First-principles data

Task: estimate the transition-state theory on optB88-vdW//r2SCAN+rVV10 result for the reaction Ru(tmm)(CO)3 → Ru(tmm)(CO)2* + CO (Ru(tmm)(CO)3 = tricarbonyl(trimethylenemethane)ruthenium) at a full inhibitor layer of aniline (bound by aniline + OH* → C6H6N* + H2O; 3.3 per nm²) on hexagonal La2O3(0001) surface with a hydroxyl density of 10.0 OH/nm² (1.20 nm² cell, gas at 10 Pa) (remark: not checked against measurements; from a constrained structure, not a true saddle; the slab has a lower form; the surface has many forms, and lower ones may exist; with estimated vibrations).
Answer: common logarithm of the forward reaction rate coefficient (per second, from the adsorbed state) at 250 °C -23.7

Task: estimate the transition-state theory on optB88-vdW//r2SCAN+rVV10 result for the reaction Ru(C6H6)(chd) → Ru(C6H6)* + chd* (Ru(C6H6)(chd) = (benzene)(1,3-cyclohexadiene)ruthenium) on bare C54-TiSi2(001) (1.57 nm² cell, gas at 10 Pa) (remark: r2SCAN+rVV10 missed its lab check on sticking probabilities; from a constrained structure, not a true saddle; the adsorbed molecule has a nearly broken bond; the slab has a lower form; with estimated vibrations).
Answer: common logarithm of the forward reaction rate coefficient (per second, from the adsorbed state) at 250 °C 7.4